Computed values

compound; symmetry; case; theory; remark; result
potassium aluminum molybdate(10-10) surface; P-3m1; 4.9 Å thick; PBE; -; electron affinity 5.82 eV
MgZnF4(100) surface; Cmmm; 10.1 Å thick; PBE; -; "mean distance to the nearest neighbour 2.000 Å; distance between the film's outermost nuclei 9.239 Å; shortest distance between two atoms 1.919 Å"
LiAlC2O6; R-3; nitrogen incorporated on the oxygen sublattice, 1 out of 24; PBE; -; "net spin moment of the cell 1 μB; largest spin moment on one atom 0.898 μB"
body-centered cubic niobium metal(111) surface; -; 5.7 Å thick; PBEsol; -; "mean distance to the nearest neighbour 2.615 Å; distance between the film's outermost nuclei 4.137 Å; shortest distance between two atoms 2.601 Å"
H2P2ZrO6; P-3m1; sheet, 1 layer; PBEsol; -; ionization potential 6.35 eV
Sr4Pd8As4BiSbP2; I4mm; -; PBE; -; formation energy -0.73 eV per atom
2H-molybdenum(IV) sulfide; P63/mmc; neutral molybdenum vacancy, +2.4% biaxial (0001) strain, 24-atom supercell, Mo-rich conditions; PBE+D3(BJ); -; formation energy 6.82 eV
CoCu3Al2; R-3m; (11-20) surface, 5.8 Å film; PBE; -; work function 4.15 eV
Ga3AlN2P2; P3m1; C substituting for N (next to 3 Al and 1 Ga), 1 in 8; HSE06; doubtful; "net spin moment of the cell 0.500 μB; largest spin moment on one atom 0.063 μB"
TiIrSi(010) surface; Pnma; 5.8 Å thick; PBEsol; -; "mean distance to the nearest neighbour 2.456 Å; distance between the film's outermost nuclei 4.183 Å; shortest distance between two atoms 2.370 Å"
Cd2SSe; R-3m; Cl substituting for S, 1 in 7; mBJ; -; "computed widest gap near the Fermi level 1.062 eV; computed gap between filled and empty levels 0.000 eV"
Y5Pb3; P63/mcm; neutral interstitial hydrogen, 32 atoms/cell; r2SCAN; -; density of states within about 0.4 eV of the Fermi level 0.576 states/eV per atom
Al4PAsSb2; P1; neutral Sb-on-P antisite, 32-atom cell; PBEsol; -; computed gap between filled and empty levels 0.588 eV
PtNiSi2; Pmn21; (100) surface, 7.0 Å film; PET-OMAD-S (machine-learned potential); -; surface energy 1.85 J/m²
sodium tetrachlorobismuthate; C2/m; -; HSEsol; -; computed smallest direct gap 3.648 eV
InAl2BSb4(11-20) surface; R3m; 8.4 Å thick; SevenNet-0 (machine-learned potential); -; surface energy 0.21 J/m²